Computed values

ferroelectric orthorhombic HfO2, Zr(Hf)–V(O), charge +1, spin 1/2, on the O site with 3 Hf at a mean 2.10 Å, about C1 symmetry, nucleus: Zr with 6 O at 2.11 to 2.21 Å, part of the defect and with the most spin by PBEsol on HSE06 geometries (remark: the isotropic part is numerically unsure by about 3 MHz; the electron may be partly the host's own; the isotropic part lacks core polarization) => ⁹¹Zr isotropic hyperfine coupling constant -122 MHz
HfZrO4 (space group Pc), N on O's site next to Ta on Hf's site, polar orthorhombic phase, Hf and Zr in alternate (001) planes, charge -1, spin 1/2, on the O site with 2 Hf and 2 Zr at a mean 2.19 Å, about C1 symmetry, nucleus: Zr with 7 O at 2.04 to 2.25 Å, 3.46 Å from the atom with the most spin by DD-PBE0 on HSE06 geometries (remark: hardly checked against measurements for such a metal; the isotropic part is numerically unsure by about 3 MHz; the isotropic part lacks core polarization) => ⁹¹Zr isotropic hyperfine coupling constant -12.2 MHz
monoclinic ZrO2 (space group P21/c), N on O's site next to Y on Zr's site, charge +3, spin 1/2, on the O site with 3 Zr at a mean 2.09 Å, about C1 symmetry, nucleus: Zr with 6 O at 2.07 to 2.20 Å and 1 N at 2.42 Å, 2.42 Å from the atom with the most spin by DD-PBE0 on HSE06 geometries (remark: the isotropic part is numerically unsure by about 3 MHz; the isotropic part lacks core polarization) => ⁹¹Zr isotropic hyperfine coupling constant 6.57 MHz
zircon-type ZrSiO4, F(O)–P(Si), charge +1, spin 1/2, about Cs symmetry, nucleus: Zr with 7 O at 2.11 to 2.27 Å and 1 F at 2.23 Å, 3.53 Å from the atom with the most spin by DD-PBE0 on HSE06 geometries (remark: this charge is never the stable one; the isotropic part is numerically unsure by about 3 MHz; the isotropic part lacks core polarization) => ⁹¹Zr isotropic hyperfine coupling constant -9.82 MHz
wurtzite AlN (space group P63mc), S(N)–Zr(Al), charge +1, spin 1/2, about Cs symmetry, nucleus: Zr with 4 N at 2.04 to 2.42 Å and 1 S at 2.44 Å, part of the defect and with the most spin by PBEsol on HSE06 geometries (remark: hardly checked against measurements for such a metal; much of the isotropic part may be the PAW potential's error; the isotropic part is numerically unsure by about 3 MHz; the orbital term is left out, and may be large; the isotropic part lacks core polarization) => ⁹¹Zr isotropic hyperfine coupling constant 58.7 MHz
quartz (SiO2) (space group P3221), B(Si)–Zr(Si), charge 0, spin 1/2, about C1 symmetry, nucleus: Zr with 5 O at 1.91 to 2.84 Å, part of the defect, 2.06 Å from the atom with the most spin by HSE (remark: the isotropic part is numerically unsure by about 3 MHz; the isotropic part lacks core polarization) => ⁹¹Zr isotropic hyperfine coupling constant 1.82 MHz
bixbyite In2O3, Zr(In)–O(i), charge 0, spin 1/2, on the In site with 6 O at a mean 2.19 Å, about C1 symmetry, nucleus: Zr with 7 O at 2.01 to 2.23 Å, part of the defect, 2.01 Å from the atom with the most spin by PBEsol on HSE06 geometries (remark: this charge is never the stable one; the isotropic part is numerically unsure by about 3 MHz; the isotropic part lacks core polarization) => ⁹¹Zr isotropic hyperfine coupling constant 9.12 MHz